Within DFT-PBE, GeC2O6 (C222, orthorhombic) is found to have a lowest optical phonon at the zone centre (negative if imaginary) of -253.4 cm⁻¹, a mean electronic relative permittivity of 3.189 and a long-wavelength refractive index (mean over directions) of 1.786.